{"formula": "CH3C(CH2)(CH3)N on Mo(110)", "xc": "rev-vdW-DF2", "shortest bond from adsorbate C to surface Mo [Å]": 2.30, "shortest bond from adsorbate H to surface Mo [Å]": 2.08, "shortest bond from adsorbate N to surface Mo [Å]": 2.06, "longest C-C bond length within the adsorbate [Å]": 1.56, "C-N bond length within the adsorbate [Å]": 1.49}